r2SCAN with a full core hole run on amorphous ternary oxide containing gallium and zinc in a mole ratio of 5 to 1, O atom (neighbours Ga at 1.86 Å (which has 4 O), Ga at 1.86 Å (4 O), Ga at 1.95 Å (5 O)), quenched structure 4 without defects, reorganized into a lower-energy form, spectrum broadened by 1 eV, energy scale aligned using the measured ZnO peak (remark: such values missed their lab check; a learned potential made the glass) finished: E_onset (O K-edge, σ = 0.25 Mb) = 532.78 eV, O K-edge XAS intensity-weighted average energy (IWAE, 528–548 eV) = 538.88 eV, X-ray absorption peak energy Ep (O K edge, 1st of 4 peaks) = 534.2 eV, O K-edge photoabsorption peak location (no. 2 of 4) = 537.3 eV, energy of the 3rd of 4 absorption maxima at the oxygen K edge = 538.8 eV, energy of the 4th of 4 peaks in the oxygen K-edge X-ray absorption spectrum = 545.7 eV
RPBE//r2SCAN+rVV10 run on otherwise H-covered Si(001)-2×1, reaction GeH3C4H9(g) → GeH2C4H9* + H* (dissociative adsorption) at neighbouring atoms of two dimers in one row (bare Si and bare Si), 2.36 nm² cell (remark: not checked against measurements) finished: reactant adsorption energy (negative if bound) = 0.09 eV, reaction energy with the separated reactants as the zero of energy, to the product = -2.04 eV
r2SCAN molecular dynamics run on bare C54-TiSi2(001), recoil ejection of Si from the surface, kick 25° from the outward normal at a random open azimuth to the Si atom, which has 4 Si-Ti and 3 Si-Si bonds to the surface and is outermost, 1.57 nm² cell at 0 K, one trajectory after a recoil of 8.072 eV finished: ΔE_pot at 8.53 fs = 0.42 eV, ΔE_pot at 16.09 fs = 0.91 eV, ΔE_pot at 23.94 fs = 1.41 eV, ΔE_pot at 32.19 fs = 2.21 eV, ΔE_pot at 42.73 fs = 3.25 eV, ΔE_pot at 54.36 fs = 3.89 eV
TASK run on Si on Al's site near the interface of amorphous Al2O3 on amorphous SiO2, 4.9 Å into the amorphous Al2O3 from interface 2, at a site bonded to 5 O (remark: one site in one model; includes a wider rearrangement of the stack; not converged with the cell's size; the same calculation in HSE06 missed its lab check) finished: (+1/-1) charge transition level above the VBM of amorphous Al2O3 = 4.40 eV
HSE run on Ga dangling bond back-bonded to three N atoms near the interface of SiO2 on the polar faces of Al0.25Ga0.75N, 0.6 Å into the Al0.25Ga0.75N from interface 1, the metal face, (0001), of Al0.25Ga0.75N against SiO2, total charge 0, reaction: among the atoms of Ga• + H2O, a step that breaks Ga-O and O-H and forms Al-O, Ga-H, Ga-O and Ga-O (remark: one path at one site in one model; a more direct path may be much lower; an end point may not be fully relaxed; may include a change elsewhere in the stack; more than one step, with one saddle converged; not checked against measurements) finished: ETS relative to neutral DB + H2O(g) = 0.51 eV
r2SCAN+rVV10 run on restructured clean m-HfO2(001) after adsorption of 11.4 HBr molecules per nm², cell area 1.05 nm² (remark: a rebuilt layer, which a real surface needn't reach; from a provisional projection) finished: back-bond strength as mean ICOHP before modification, O–Hf bonds that stay intact at surface O bonding to 1 added H = -5.83 eV, mean ICOHP of the intact O–Hf back bonds after modification, for surface O bonded to 1 added H = -4.49 eV
harmonic transition-state theory on RPBE//rev-vdW-DF2 run on the reaction NiCl2* + H* → NiCl* + HCl* on Al-terminated NiAl(100) (remark: freeing the products takes more than this barrier; only an estimate, as no saddle converged; a reactant or product has no intact minimum) finished: log10 k_fwd (s⁻¹ per site, unit coverages) at 200 °C = -6.4, log10 k_fwd (s⁻¹ per site, unit coverages) at 300 °C = -2.9, log10 k_fwd (s⁻¹ per site, unit coverages) at 400 °C = -0.4
harmonic transition-state theory on rev-vdW-DF2 run on the reaction CH3C(CH3)OH* → CH3C(CH2)OH* + H* on W(110) (remark: this method missed its lab check on barriers) finished: log10 of the forward rate constant in s⁻¹ at 200 °C = 9.7, log10 of the forward rate constant in s⁻¹ at 300 °C = 10.3, log10 of the forward rate constant in s⁻¹ at 400 °C = 10.7, log₁₀(k_−1/s⁻¹), reverse step, per site with θ = 1 for each reacting adsorbate, T = 300 °C = 1.4
r2SCAN-D4//ωB97X-D3(BJ) run on the gas-phase abstraction Ir(Me-amd)(CO)2 + H → Ir(CH3NC(CH3)NCH2)(CO)2 + H2, Me-amd: N,N'-dimethylacetamidinate (remark: the same calculation in ωB97M-V missed its lab check on activation energies) finished: doublet TS enthalpy relative to isolated reactants (T = 298 K) = -18.8 kJ/mol
r²SCAN run on interstitial H near the HfO2/Si(001) interface, 0.5 Å into the Si from interface 2, the lower (001) face of Si against HfO2, bonded to 1 O at charge +1, bonded to 2 Hf at charge -1 (remark: one site in one model; its depth differs with its charge; the same calculation in HSE06 missed its lab check) finished: U_eff (q = 0) = -2.51 eV
optB88-vdW//rev-vdW-DF2 run on CH3CH2OH* dissociation to CH2CH2OH* + H* at the (111) surface of platinum (remark: the same calculation in rev-vdW-DF2 missed its lab check) finished: forward barrier Ea,fwd, referenced to the adsorbed reactant = 0.89 eV, ETS − E(gas-phase reactant) = 0.15 eV
RPBE//r2SCAN+rVV10 run on MgF2(110), ligand transfer F* + SnCl4 → Cl* + SnFCl3, which hands Cl to a top Mg atom (originally bonded to 5 F), 1.58 nm² cell (remark: r2SCAN+rVV10 missed its lab check on barriers; a higher saddle may lie on the way; a lower path may exist; the saddle may be that of another motion) finished: energy barrier from the adsorbed state = 0.68 eV, transition-state energy relative to the separated reactants = 0.97 eV, reverse activation energy from the adsorbed products = -0.07 eV
rev-vdW-DF2 run on reaction Al(N(CH3)2)(hfac)* → Al(N(CH3)2)* + hfac* on Al/Cu-terminated θ-CuAl2(101), hfac: hexafluoroacetylacetonate (remark: this method puts whole depositions too far uphill; the surface itself rearranges) finished: reaction energy at infinite separation of the adsorbed species = 1.05 eV
G0W0@ωB97X-D3(BJ)//ωB97X-D3(BJ) run on gaseous Zn(OEt), name: ethoxozinc (remark: not checked against measurements) finished: BE of occupied level 1 (levels counted from the highest, degeneracies grouped) = 8.3 eV, BE of occupied level 2 (levels counted from the highest, degeneracies grouped) = 9.6 eV, BE of occupied level 3 (levels counted from the highest, degeneracies grouped) = 9.9 eV, BE of occupied level 4 (levels counted from the highest, degeneracies grouped) = 10.5 eV, BE of occupied level 5 (levels counted from the highest, degeneracies grouped) = 13.2 eV, BE of occupied level 6 (levels counted from the highest, degeneracies grouped) = 14.0 eV
r²SCAN run on P-4m2 phase of InAlP2 with beryllium substituted for 3.12% of its aluminum atoms (3.4×10²⁰ dopants per cm³), ordered alloy, neutral dopants in a periodic supercell, undoped r2SCAN lattice parameters, without SOC (remark: the same calculation in HSE06 missed its lab check) finished: optical effective mass of holes m*_opt = 0.591 m0, bare plasma energy = 0.891 eV
r2SCAN+rVV10 run on α-cristobalite SiO2(101) with 4.9 single silanols per nm², band of the symmetric C-H stretch of CH3 bonded to N (4 modes per cell) at the reacting site after the step Hf-O-H* + SiH(NMe2)3 → Hf-O-SiH(NMe2)2* + HNMe2 (earlier: HfCl4 binds at O-H and loses Cl as HCl, then H2O replaces the grafted group's Cl with OH, releasing HCl (three times)), 1.6 nm² cell (remark: the product may have lower forms) finished: average length of the stretching bonds = 1.098 Å, axial component of the bond's Cartesian interatomic force constant = 28.4 eV/Å²